First-principles data

With DFT-r2SCAN, we obtain for Br_O in Sr4IrO6 (R-3c, No. 167) (site fraction 1/24) a total magnetic moment per cell of 3 μ_B and a maximum spin magnetic moment on a single atom of 0.525 μ_B. With DFT-r2SCAN, we obtain for As substituting for Te in KAuTe (P63/mmc) (1 in 8) (remark: doubtful) a total magnetic moment per cell of 0.218 μ_B and a maximum spin magnetic moment on a single atom of 0.024 μ_B. With DFT (LDA), we obtain for Sn substituting for Al (next to 1 As and 3 P) in Al5P2As2Sb (Cm) (1 in 15) (remark: doubtful) a total magnetic moment per cell of 0.246 μ_B and a maximum spin magnetic moment on a single atom of 0.033 μ_B. With DFT-r2SCAN, we obtain for Zn_Al in ScIn2AlN4 (P2/m, No. 10) (site fraction 1/4) (remark: doubtful) a total magnetic moment per cell of 0.951 μ_B. With DFT-r2SCAN, we obtain for Au_Ni (next to 4 C) in CsNiC2N2Cl (I4/mmm, No. 139) (site fraction 1/4) (remark: doubtful) a total magnetic moment per cell of 3.001 μ_B. With DD-r²SCANH, we obtain for Ag_Sn (site 1 of 2) in BaSrSn2Se4 (P2/m, No. 10) (site fraction 1/8) (remark: doubtful) a total magnetic moment per cell of 0.000 μ_B and a maximum spin magnetic moment on a single atom of 0.001 μ_B. Calculations on a neutral Cs vacancy in Cs2ZnS2 (Ibam) (30-atom cell) with DFT-PBEsol (remark: doubtful: the moment doesn't fit the electron count, so bands are partly filled on this k-mesh) yield a total magnetic moment per cell of 0.807 μ_B and a maximum spin magnetic moment on a single atom of 0.100 μ_B. Calculations on V_O× in SrNiTeO6 (P312, No. 149) (27-atom simulation cell) with DFT-r2SCAN yield a total magnetic moment per cell of 2 μ_B and a maximum spin magnetic moment on a single atom of 0.862 μ_B. With mBEEF, we obtain for Be_Al (site 2 of 2) in CaAl2O4 (P21/m, No. 11) (site fraction 1/8) (remark: doubtful) a total magnetic moment per cell of 0.442 μ_B and a maximum spin magnetic moment on a single atom of 0.186 μ_B. Calculations on a vanadium dopant on an Y site in CaY2O4 (Cmcm, No. 63) (site fraction 1/8) with DFT-r2SCAN yield a total magnetic moment per cell of 2 μ_B and a maximum spin magnetic moment on a single atom of 1.600 μ_B. Calculations on Bi_W in wolframite-type MgWO4 (site fraction 1/8) with v2-sregTM yield a total magnetic moment per cell of 1.003 μ_B and a maximum spin magnetic moment on a single atom of 0.264 μ_B. With DFT (LDA), we obtain for Sb_Se in Pb2SeTe (R3m, No. 160) (site fraction 1/7) (remark: doubtful) a total magnetic moment per cell of 0.000 μ_B and a maximum spin magnetic moment on a single atom of 0.000 μ_B. With DFT-HSE06, we obtain for Ru_Zn in kesterite Cu2ZnGeS4 (site fraction 1/4) a total magnetic moment per cell of 2 μ_B and a maximum spin magnetic moment on a single atom of 1.386 μ_B. With DFT-PBEsol, we obtain for Cl substituting for S in Ag3VSSe3 (R3m) (1 in 4) a total magnetic moment per cell of 0.999 μ_B and a maximum spin magnetic moment on a single atom of 1.033 μ_B. Calculations on Co_Ni in CaNi3Cu2 (P6/mmm, No. 191) (site fraction 1/18) with DFT-PBEsol (remark: doubtful) yield a total magnetic moment per cell of 2.208 μ_B. With DFT-r2SCAN, we obtain for Ag_Ca in sodalite-type Ca4Al6O13 (site fraction 1/8) a total magnetic moment per cell of 0.999 μ_B and a maximum spin magnetic moment on a single atom of 0.387 μ_B. With optB88-vdW, we obtain for V_C× (site 3 of 3) in CsNiC3N3S3 (P21/c, No. 14) (44-atom simulation cell) (remark: doubtful: the moment doesn't fit the electron count, so bands are partly filled on this k-mesh) a total magnetic moment per cell of 7.836 μ_B and a maximum spin magnetic moment on a single atom of 1.409 μ_B. With DFT-r2SCAN, we obtain for Pt_Cu in CsCu3O2 (P-3m1, No. 164) (x_Pt = 5.56%) (remark: doubtful: the moment doesn't fit the electron count, so bands are partly filled on this k-mesh) a total magnetic moment per cell of 0.783 μ_B and a maximum spin magnetic moment on a single atom of 0.212 μ_B. Calculations on Al_Si in SiO2 (Pnnm, No. 58) (site fraction 1/16) with DFT-r2SCAN yield a total magnetic moment per cell of 1 μ_B and a maximum spin magnetic moment on a single atom of 0.299 μ_B. Calculations on In_Si in ZrSi2O6 (C2/c, No. 15) (site fraction 1/8) with DFT-PBEsol yield a total magnetic moment per cell of 1 μ_B and a maximum spin magnetic moment on a single atom of 0.191 μ_B. Calculations on Hf_Y in perovskite YScO3 (site fraction 1/8) with AM05 yield a total magnetic moment per cell of 1 μ_B and a maximum spin magnetic moment on a single atom of 0.299 μ_B. Calculations on Co_Cu in CuGa3As2Se2 (P-4m2, No. 115) (site fraction 1/4) with DFT-r2SCAN (remark: doubtful: the moment doesn't fit the electron count, so bands are partly filled on this k-mesh) yield a total magnetic moment per cell of 2.358 μ_B and a maximum spin magnetic moment on a single atom of 2.052 μ_B. Calculations on Fe substituting for Al in rhombohedral BiAlO3 (R3c) (1 in 8) with DFT-PBEsol yield a total magnetic moment per cell of 5.001 μ_B and a maximum spin magnetic moment on a single atom of 3.958 μ_B. With MVS, we obtain for Pb_Ir in a sheet of IrSF (site fraction 1/12) a total magnetic moment per cell of 1 μ_B and a maximum spin magnetic moment on a single atom of 0.091 μ_B.